{"compound": "CHOH adsorbed on Mo(110) already carrying 10.7 O adatoms per square nanometre", "system": "cell cross-section 1.12 nm^2", "method": "optB88-vdW//rev-vdW-DF2", "remark": "the same calculation in rev-vdW-DF2 missed its lab check on clean surfaces; an adsorbed state may be short-lived; the layer has a lower arrangement that the search missed", "ΔΔE_ads vs. clean surface (positive = weaker binding) [eV]": 0.20}
{"compound": "H2 adsorbed on Ru(10-15) precovered with 8.9 O per nm²", "system": "1.35 nm² cell", "method": "r²SCAN+rVV10//rev-vdW-DF2", "remark": "the same calculation in rev-vdW-DF2 missed its lab check on clean surfaces; it may split as it lands; the search may have missed a lower arrangement of the layer", "ΔΔE_ads vs. clean surface (positive = weaker binding) [eV]": 0.42}